formula  space group  case  functional  remark  result  expt.
ordered CuS0.4Se0.4Te0.2  R3m, No. 160  -  PET-OMat-S (machine-learned potential)  -  bulk modulus B0 72 GPa  -
ordered CoRuGe0.5Si1.5  Pm, No. 6  -  DFT (PBE)  -  net magnetization 0.14 μ_B/atom  -
LiVTaO4  P4322  -  PBE+U  -  net magnetization 0.00 μ_B/atom  -
Al3NPAs  P3m1, No. 156  -1.6% (0001) biaxial strain  DFT-LDA  -  strain energy 5.097 meV atom⁻¹; mean biaxial stress (tension positive) -2.778 GPa  -
Sc5N4P  C2/m, No. 12  -  DFT (PBE)  -  enthalpy of formation -1.69 eV per atom  -
Al2S3  R-3  -  HSE03  -  theoretical Eg^dir 3.153 eV  Al2S3 (α, P61): band gap = 4.1 eV (300 K)
RuCo2Si6  P-3m1, No. 164  +1% (11-20) biaxial strain  DFT (PBEsol)  -  volume per atom 13.3 Å^3/atom  -
Mo3C  Cmcm, No. 63  P = 6 GPa  r²SCAN+rVV10  -  volume per atom 12.5 Å^3/atom  -
TiPtTe4  P2/m  at 6 GPa  DFT-LDA  -  theoretical electronic band gap 0.00 eV  -
Ba3SrNb2O9  P6_3/mmc, No. 194  -  HSE06@PBE  -  theoretical electronic band gap 5.32 eV  -
AgCuBr2  P3m1  +1.5% biaxial strain in the (0001) plane, other dimensions held  DFT (PBE)  -  CBM effective mass 0.15 m_0  -
PbGeCSi  R3m, No. 160  -  DFT-LDA  doubtful: it includes the strain energy of another functional's geometry  enthalpy of formation 0.29 eV per atom  -